Calculated properties

compound, system, method, remark, result
a-SiO2 with an OH site density of 4.1 sites/nm², "reaction CCTBA → Co2(CO)5(C6H10)* + CO (CCTBA = dicobalt hexacarbonyl tert-butylacetylene), lateral cell area 1.45 nm², under 10 Pa of gas", transition-state theory on rev-vdW-DF2//r²SCAN+rVV10, not checked against measurements; one patch of a glass that a learned potential made; the slab has a lower form, "Arrhenius activation energy for desorption of the gaseous product at 250 °C 0.12 eV; lg(k_des/s⁻¹) for gaseous product desorption, T = 250 °C 12.8"
amorphous Si3N4 with surface densities of 4.3 NH2 and 4.3 NH per nm², "reaction N-H* + Ru(EtCp)2 → N-Ru(EtCp)* + EtCpH (Ru(EtCp)2 = bis(ethylcyclopentadienyl)ruthenium) at a full inhibitor layer of butylamine (bound by BuNH2 → C4H11N*; 1.7 per nm²), lateral cell area 1.16 nm², under 10 Pa of gas", transition-state theory on HSE06-D3(BJ)//r²SCAN+rVV10, not checked against measurements; its edge-sharing tetrahedra may be unusually reactive; one patch of a glass that a learned potential made; the slab has a lower form; with estimated vibrations, "Arrhenius activation energy for desorption of the gaseous product at 250 °C 0.68 eV; lg(k_des/s⁻¹) for gaseous product desorption, T = 250 °C 11.9"
a-Al2O3 with an OH site density of 7.2 sites/nm², "reaction O-H* + Hf(MeCp)2Me(OMe) → O-Hf(MeCp)2(OMe)* + CH4 (Hf(MeCp)2Me(OMe) = methoxo(methyl)bis(methylcyclopentadienyl)hafnium), lateral cell area 2.22 nm², under 10 Pa of gas", transition-state theory on r²SCAN+rVV10, not checked against measurements; one patch of a glass that a learned potential made; the slab has a lower form, "Arrhenius activation energy for desorption of the gaseous product at 250 °C 0.16 eV; log10 of the product desorption prefactor in s⁻¹ (250 °C) 13.6; lg(k_des/s⁻¹) for gaseous product desorption, T = 250 °C 12.1"